compound, space group, system, functional, remark, result, measured
BaCa₄V₅O₁₅, No. 1, -, PBE+U, -, volume per atom 11.9 A^3/atom, -
Ba₄Ti₃O₁₀, No. 64, +2.4% uniaxial deformation along [010], rigid-ion Morse (force field), doubtful, "strain-induced change in total energy 4.846 meV per atom; uniaxial stress (+ tensile, − compressive) 4.563 GPa", -
Sr₂PbTiO₆, No. 99, -, LAK, doubtful: it includes the strain energy of another functional's geometry, ΔE relative to P4/mmm -2.99 meV per atom, -
CrTaN₂, No. 123, AFM stacking of FM (100) layers, WC, -, density of states within about 0.4 eV of the Fermi energy 0.560 states/eV per atom; maximum site-projected spin moment 2.218 Bohr magnetons, -
cubic Ag2O, Pn-3m, -1.6% biaxial strain in the (001) plane, DFT (PBE), -, volumetric mass density 6.906 g/cm^3; mean nearest-neighbour distance 2.085 Å; minimum distance from Ag to its nearest neighbors 2.085 Å; longest Ag–neighbour distance in the first coordination sphere 2.085 Å; ε⊥ (normal to the (001) plane) 3.006 %, "unstrained Ag2O (cubic, Pn-3m): density 7.14 g/cm³ (289.65 K)"
In₂TeS, No. 166, under 2 GPa pressure, DFT (PBEsol), -, cell length a 4.130 Å; lattice constant c 19.77 Å; volumetric mass density 6.642 g/cm^3; mean nearest-neighbour distance 2.850 Å; minimum distance from In to its nearest neighbors 2.799 Å; longest In–neighbour distance in the first coordination sphere 3.005 Å, -
MoAg, No. 65, -2.4% uniaxial deformation along [100], DFT (PBEsol), -, longest Ag–neighbour distance in the first coordination sphere 3.329 Å; average transverse strain 1.247 %, -
V₁₂AlSn₃, No. 47, under 5 GPa pressure, r2SCAN meta-GGA, -, volume per atom 14.3 A^3/atom, -